## SiH₃CH₃* → SiH₂CH₃* + H* on NbSi₂(101̄2), Si-terminated, 3.9 N(CH₃)₂ nm⁻² precoverage, 1.53 nm² cell
harmonic transition-state theory on rev-vdW-DF2 results
remark: this method missed its lab check on clean surfaces' barriers; the layer rearranges into a higher form than its reference, and a lower one may exist; any barrier to entering the layer is left out
log10(reaction probability per collision from the gas) at 300 °C, site blocking by the layer ignored: -3.2

## reaction Ru(chd)(CO)3* → Ru(CO)3* + chd* on Ru(0001) precovered with 7.5 CO per nm², 1.59 nm² cell, chd: 1,3-cyclohexadiene
harmonic transition-state theory on RPBE//rev-vdW-DF2 results
remark: the barrier may be too high, as the path starts above the reactants' lowest state; the path may rise further; only an estimate, as no saddle converged; may be too fast, as any rise to the separated fragments isn't counted
log10(reaction probability per collision from the gas) at 300 °C, site blocking by the layer ignored: -39.1

## decomposition of CH₃CH₂OH* to CH₂CH₂OH* + H* on the (110) surface of molybdenum precovered with ethylbenzene at 1.7 molecules per square nanometer, 1.75 nm² cell, PhEt: ethylbenzene
harmonic transition-state theory on rev-vdW-DF2 results
remark: this method missed its lab check on clean surfaces' barriers; the search may have missed a lower arrangement of the layer; any barrier to entering the layer is left out
log10(reaction probability per collision from the gas) at 300 °C, site blocking by the layer ignored: -3.3

## reaction Co(tmeda)Cl2* → Co(CH3N(CH3)CH2CHN(CH3)CH3)Cl2* + H* on Si-terminated CoSi2(111) precovered with 8.1 Cl per nm², 1.49 nm² cell, tmeda: tetramethylethylenediamine
harmonic transition-state theory on rev-vdW-DF2 results
remark: this method missed its lab check on clean surfaces' barriers; the barrier may be far too high, as the path may not begin at the reactant's lowest pose; the surface itself rearranges; may be too fast, as any rise to the separated fragments isn't counted
log10(reaction probability per collision from the gas) at 300 °C, site blocking by the layer ignored: -17.1

## the reaction N2H4* → 2 NH2* on Ir(211) precovered with 1.6 (MeCp) per nm², 1.82 nm² cell
harmonic transition-state theory on r2SCAN+rVV10//rev-vdW-DF2 results
remark: the same calculation in rev-vdW-DF2 missed its lab check on clean surfaces' barriers; any barrier to entering the layer is left out
log10(reaction probability per collision from the gas) at 300 °C, site blocking by the layer ignored: 0.0

## the reaction HCOOH* → HCOO* + H* on Rh(111) precovered with 3.0 CH2CHCH2 per nm², 1.01 nm² cell
harmonic transition-state theory on RPBE//rev-vdW-DF2 results
remark: any barrier to entering the layer is left out
log10(reaction probability per collision from the gas) at 300 °C, site blocking by the layer ignored: -7.9

## the reaction CoCp2* → Co(cyclo[CCHCHCHCH])(Cp)* + H* on Co/Si-terminated CoSi(100) precovered with 3.8 I per nm², 1.56 nm² cell
harmonic transition-state theory on optB88-vdW//rev-vdW-DF2 results
remark: the same calculation in rev-vdW-DF2 missed its lab check on clean surfaces' barriers; the search may have missed a lower arrangement of the layer; any barrier to entering the layer is left out; may be too fast, as any rise to the separated fragments isn't counted
log10(reaction probability per collision from the gas) at 300 °C, site blocking by the layer ignored: 0.0

## Si₃H₈* → SiH₃SiHSiH₃* + H* on TaSi₂(101̄2), Si-terminated, 7.9 CH₃ nm⁻² precoverage, 1.53 nm² cell
harmonic transition-state theory on rev-vdW-DF2 results
remark: this method missed its lab check on clean surfaces' barriers; the layer has a lower arrangement that the search missed; the saddle has no imaginary mode on a rigid slab; the surface itself rearranges; counts from the reactant's rearranged layer; the top may be too high, as its layer is in a higher form than the reactant's; any barrier to entering the layer is left out; the saddle is mainly another motion than the bond's breaking; further bonds break past the saddle
log10(reaction probability per collision from the gas) at 300 °C, site blocking by the layer ignored: -18.0

## reaction ScCp3* → Sc(cyclo[CCHCHCHCH])Cp2* + H* on Al/Sc-terminated Al3Sc(111) precovered with 3.4 C2H5 per nm², 2.03 nm² cell
harmonic transition-state theory on optB88-vdW//rev-vdW-DF2 results
remark: the same calculation in rev-vdW-DF2 missed its lab check on clean surfaces' barriers; the surface itself rearranges; the layer rearranges into a higher form than its reference, and a lower one may exist; any barrier to entering the layer is left out; may be too fast, as any rise to the separated fragments isn't counted
log10(reaction probability per collision from the gas) at 300 °C, site blocking by the layer ignored: -2.9

## reaction Al(CH3CH(CH2)CH3)3* → Al(CH3CH(CH2)CH3)2* + CH3CH(CH2)CH3* on Al-terminated RuAl(100) precovered with 1.2 chd per nm², 1.61 nm² cell, chd: 1,3-cyclohexadiene
harmonic transition-state theory on r2SCAN+rVV10//rev-vdW-DF2 results
remark: the same calculation in rev-vdW-DF2 missed its lab check on clean surfaces' barriers; the path may rise further; any barrier to entering the layer is left out; only an estimate, as no saddle converged; may be too fast, as any rise to the separated fragments isn't counted
log10(reaction probability per collision from the gas) at 300 °C, site blocking by the layer ignored: 0.0

## reaction Ni(acac)2* → Ni(CH3C(O)CHC(CH2)O)(acac)* + H* on Ni/Si-terminated NiSi(111) precovered with 5.2 Cl per nm², 1.54 nm² cell, acac: acetylacetonate
harmonic transition-state theory on rev-vdW-DF2 results
remark: this method missed its lab check on clean surfaces' barriers; the layer rearranges into a higher form than its reference, and a lower one may exist; the search may have missed a lower arrangement of the layer; any barrier to entering the layer is left out; may be too fast, as any rise to the separated fragments isn't counted
log10(reaction probability per collision from the gas) at 300 °C, site blocking by the layer ignored: -8.0

## elementary step WOF₄* → WOF₃* + F* on the Si termination of tetragonal WSi₂(112) at 12.1 nm⁻² O precoverage, 1.24 nm² cell
harmonic transition-state theory on optB88-vdW//rev-vdW-DF2 results
remark: the same calculation in rev-vdW-DF2 missed its lab check on clean surfaces' barriers; the barrier may be too high, as the path starts above the reactants' lowest state; the surface itself rearranges; the layer rearranges into a higher form than its reference, and a lower one may exist; may include a further rebuilding of the surface; DFT didn't follow the whole path; an earlier saddle may be higher
log10(reaction probability per collision from the gas) at 300 °C, site blocking by the layer ignored: -7.4